First-principles data

1. C6H22N4OS3Sn (P-1), 119Sn Mössbauer resonance: r²SCAN+rVV10 Sn isomer shift δ (vs. CaSnO3 or SnO2) 1.31 mm/s, ΔE_Q(Sn) 1.28 mm/s, zz component of the Sn electric-field-gradient tensor in its principal axis system -13.7 ×10²¹ V/m², tin electric field gradient (EFG) asymmetry parameter 0.88